compound, system, theory, remark, result
bare Si(100)-p(2×2) surface with asymmetric dimers, "one impact of a neutral 75 eV Ar atom, 0 K slab, normal-incidence trajectory whose line lies 1.79 Å from one Si at the top and 0.84 Å from another Si 1.4 Å under the top", r²SCAN molecular dynamics, "the slab is thin for this impact; one trajectory, not a mean", kinetic energy of the remaining atoms at the end of the simulation (579 fs) 12.57 eV; ΔPE at the last time step (579 fs) 26.33 eV; total energy absorbed by the damping that represents the bulk at the final time of 579 fs 33.57 eV
unterminated amorphous Al2O3, "one impact of a neutral 25 eV Ar atom, 0° incidence, targeted 0.1 Å from the highest atom, which is O, passing 0.10 Å from O level with the top and 1.49 Å from Al 0.5 Å under the top, 0 K slab", r²SCAN molecular dynamics, "the total energy wasn't well conserved; one trajectory, not a mean; a learned potential made the glass", kinetic energy of the remaining atoms at the end of the simulation (372 fs) 6.47 eV; ΔPE at the last time step (372 fs) 6.87 eV; total energy absorbed by the damping that represents the bulk at the final time of 372 fs 11.56 eV
pristine (100) facet of MgO, "one impact of a neutral 35 eV Ar atom, 0° incidence, targeted 0.1 Å from the highest atom, which is O, passing 0.09 Å from O level with the top and 0.10 Å from Mg 2.1 Å under the top, 0 K slab", r²SCAN molecular dynamics, "the total energy wasn't well conserved; one trajectory, not a mean", kinetic energy of the remaining atoms at the end of the simulation (219 fs) 9.09 eV; ΔPE at the last time step (219 fs) 12.21 eV; total energy absorbed by the damping that represents the bulk at the final time of 219 fs 9.32 eV
α-quartz SiO2(0001) with 9.7 geminal silanols per nm², "one impact of a neutral 50 eV Ar atom, incident along the normal, aimed at a point 0.1 Å from the highest Si atom, on a line that passes 1.36 Å from O at the top and 1.42 Å from O 0.2 Å below the top, slab at 0 K", r²SCAN molecular dynamics, "the total energy wasn't well conserved; one trajectory, not a mean", kinetic energy of the remaining atoms at the end of the simulation (401 fs) 10.32 eV; ΔPE at the last time step (401 fs) 16.01 eV; total energy absorbed by the damping that represents the bulk at the final time of 401 fs 23.39 eV
fluorinated m-HfO2(-111) slab with F coverage of 18.3 nm⁻², "one impact of a neutral 75 eV Ar atom, normal incidence (polar angle 0°), impact parameter 0.1 Å to the highest atom (F), 0.08 Å to F 1.8 Å above the top and 0.69 Å to Hf at the top, slab temperature 0 K", r²SCAN molecular dynamics, "one trajectory, not a mean", kinetic energy of the remaining atoms at the end of the simulation (510 fs) 9.14 eV; ΔPE at the last time step (510 fs) 18.01 eV; total energy absorbed by the damping that represents the bulk at the final time of 510 fs 21.63 eV
"bare Si0.5Ge0.5(100), with buckled dimers (p(2×2))", "one impact of a neutral 50 eV Ar atom, incident at 75° from the normal, on a line that passes 1.37 Å from Ge 1.4 Å below the top and 1.78 Å from Si 0.9 Å below the top, slab at 0 K", r²SCAN molecular dynamics, "the error in the total energy is over a tenth of the energy lost; one trajectory, not a mean", kinetic energy of the remaining atoms at the end of the simulation (264 fs) 1.22 eV; ΔPE at the last time step (264 fs) 1.35 eV; total energy absorbed by the damping that represents the bulk at the final time of 264 fs 0.71 eV
pristine Mo(110), "one impact of a neutral 50 eV Ar atom, normal incidence, impact line 1.56 Å from one top Mo atom and 1.68 Å from another top Mo atom, slab at 0 K", r²SCAN molecular dynamics, "one trajectory, not a mean", kinetic energy of the remaining atoms at the end of the simulation (645 fs) 7.94 eV; ΔPE at the last time step (645 fs) 13.06 eV; total energy absorbed by the damping that represents the bulk at the final time of 645 fs 22.69 eV
"reconstructed β-Si3N4(0001) surface, free of adsorbates", "one impact of a neutral 5 eV H atom, θ = 0°, aim point 0.1 Å from the topmost Si, impact parameter 0.10 Å to an Si 0.6 Å below the top and 1.66 Å to an N at the top, T = 0 K", r²SCAN molecular dynamics, "one trajectory, not a mean", kinetic energy of the remaining atoms at the end of the simulation (76 fs) 0.22 eV; ΔPE at the last time step (76 fs) 0.25 eV; total energy absorbed by the damping that represents the bulk at the final time of 76 fs 0.04 eV